Calculated properties

formula; space group; case; method; remark; result
a-In-Ga-O (In:Ga = 3:1) containing an O_i defect; -; charge 0, as a peroxide ion, with O bonded to Ga at 2.03 Å, Ga at 2.03 Å, In at 2.22 Å, and O bonded to In at 2.25 Å, In at 2.29 Å; r2SCAN meta-GGA; a learned potential made the glass; "O–O bond length 1.456 Å; highest harmonic frequency from a partial Hessian of the defect atoms only 937 cm^-1; mean q_Bader of that O -0.72 e"
free-standing HfO2 slab (parent phase: monoclinic P21/c, orientation: (-101), cation layers: 12); -; bare; r2SCAN+rVV10; "the same calculation in HSE06 missed its lab check; the k-mesh can miss a band edge"; ionization energy from the bulk VBM averaged over both surfaces 6.99 eV
amorphous In-Ga oxide (In:Ga = 1:1); -; O atom (bonded to 1 In and 2 Ga at 1.85 to 2.15 Å), defect-free, quenched sample 2; r2SCAN with semicore states; "such values missed their lab check; a learned potential made the glass"; C_Q(¹⁷O) 3.46 MHz
B2 IrAl; Pm-3m, #221; -; r2SCAN+rVV10; -; change in equilibrium volume relative to rev-vdW-DF2 -1.9 %
*PH2 → *PH + *H on the Co/Si-terminated CoSi(100) facet; -; -; r2SCAN+rVV10//rev-vdW-DF2; "not checked against measurements; the slab's lower magnetic state isn't used"; energy of reaction with all species adsorbed separately -0.14 eV
gas-phase dissociative ionization e⁻ + ZrCl3(OtBu) → ZrCl3 + OtBu⁺ (rearranged) + 2 e⁻; -; -; B2GP-PLYP-D3(BJ)//ωB97X-D3(BJ); not checked against measurements; thermochemical threshold at 0 K 11.15 eV
H_i defect in amorphous In-Ga-Zn oxide, cation ratio In:Ga:Zn = 3:1:1; -; 168-atom sample no. 1; HISS + transition-state theory with r2SCAN prefactors; "a learned potential made the glass; the activation energy is too high, to judge by measurements; the highest saddle's energy is only estimated"; "base-10 logarithm of the defect diffusivity in cm²/s at 100 °C in the +1 charge state -19.2; base-10 logarithm of the defect diffusivity in cm²/s at 200 °C in the +1 charge state -15.4; base-10 logarithm of the defect diffusivity in cm²/s at 300 °C in the +1 charge state -13.0; base-10 logarithm of the defect diffusivity in cm²/s at 400 °C in the +1 charge state -11.3"
LuPb3; Pm-3m, #221; r2SCAN structure; r2SCAN + Boltzmann transport with a constant mean free path; not checked against measurements; "transverse orbital magnetoresistance Δρ/ρ at Bλ = 100 T nm (averaged over three axes) 2.9 %; transverse orbital magnetoresistance Δρ/ρ at Bλ = 1000 T nm (averaged over three axes) 54 %; longitudinal orbital magnetoresistance Δρ/ρ at Bℓ = 100 T nm, averaged over three axes 2.1 %; longitudinal orbital magnetoresistance Δρ/ρ at Bℓ = 1000 T nm, averaged over three axes 31 %"
*SiBr3Cl → *SiBr2Cl + *Br on NbSi2(10-12) (Si-terminated); -; -; harmonic transition-state theory on RPBE//rev-vdW-DF2; -; "base-10 logarithm of the per-site reverse rate constant in s⁻¹ at 300 °C and unit coverages -0.6; log10 of the reactive uptake coefficient per gas-surface collision at T = 300 °C -11.9"
carbon; Fd-3m, #227; substitutional niobium dopant, charge -1, 2 unpaired electrons, no free-carrier scattering; PBEsol (partly with r2SCAN force constants) + T-matrix and Boltzmann transport; "the same calculation in r2SCAN missed its lab check on dopants that give free carriers; leaves out scattering by the defect's spin or reorientation; from a small supercell, whose images affect the defect strongly"; "defect concentration giving Δκ_L/κ_L,0 = −10% at 300 K 1.4e+18 cm⁻³; defect concentration giving Δκ_L/κ_L,0 = −50% at 300 K 1.8e+19 cm⁻³"
interstitial O in non-crystalline InGaZnO4; -; charge -2, as an oxide ion, with O bonded to Ga at 1.94 Å, Ga at 2.02 Å, In at 2.22 Å, In at 2.36 Å; r2SCAN meta-GGA; a learned potential made the glass; "highest harmonic frequency from a partial Hessian of the defect atoms only 533 cm^-1; Bader effective charge of that O -1.33 e"
amorphous Ga-Zn oxide (Ga:Zn = 1:1); -; "Zn atom (bonded to 4 O; 3.13 Å from the defect) at interstitial H (charge -1; as H on metal; nearest metals Ga at 1.6 Å, Ga at 2.2 Å, Ga at 3.0 Å, Zn at 3.1 Å and Zn at 3.3 Å)"; LAK on r2SCAN geometries; "such values missed their lab check; a learned potential made the glass; usually not the lowest form at this charge"; QCC C_Q for Zn-67 -12.5 MHz
ruthenium; P63/mmc, #194; substitutional sulfur dopant; PBEsol + defect scattering theory; -; Δρ_0,avg/c in the dilute limit 9.49 μΩ cm per at.%
wurtzite Al0.67Sc0.33N with 16.7% Y on the cation sublattice; -; (0001) film at -3% biaxial strain, one quasi-random Al24Sc16Y8N48 cell; r2SCAN+rVV10; not checked against measurements; "ε_11^S (static, ⊥ c) 10.50; c-axis static dielectric constant, strain-clamped 13.38"
SiCl3 adsorbed on Si-terminated PtSi(011) (axes b < a < c); -; -; rev-vdW-DF2; -; "shortest silicon-silicon bond from adsorbate to surface 2.35 Å; chlorine–silicon bond length in the adsorbate 2.06 Å"
gas-phase dissociation AlMe2(OSiH3) → AlMe2 + SiH3O; -; -; B2GP-PLYP-D3(BJ)//ωB97X-D3(BJ); not checked against measurements; BDE at 0 K 5.96 eV